Computed values

Ba4Ir3O10 (P21/c)
functional: r2SCAN meta-GGA
colour CIELAB (L*): 44
colour CIELAB (a*): -6
colour CIELAB (b*): -10
colour CIELAB (C*): 11

LaAu3In (Cmcm)
functional: r2SCAN meta-GGA
colour CIELAB (L*): 84
colour CIELAB (a*): 2
colour CIELAB (b*): 6
colour CIELAB (C*): 6

Ca2Ag2Zn (P4/mbm)
functional: r2SCAN meta-GGA
colour CIELAB (L*): 89
colour CIELAB (a*): -1
colour CIELAB (b*): 2
colour CIELAB (C*): 3

La4GeSb2Te (P2/m)
functional: r2SCAN+rVV10
colour CIELAB (L*): 65
colour CIELAB (a*): 0.00
colour CIELAB (b*): 0.00
colour CIELAB (C*): 0.00